## cubic Ag (space group Fm-3m), W solute substituting for Ag at the edge dislocation with Burgers vector 1/2⟨110⟩, b = 1/2⟨110⟩, line direction ⟨112⟩, slip plane (111), defect spacing of 9.9 Å along the line
RPBE on PBEsol geometries results
remark: the same calculation in r2SCAN missed its lab check; relaxed with another moment than this method's; only the best place tried, as it's hardly bound or is repelled
binding energy to the dislocation (positive if they attract): -0.02 eV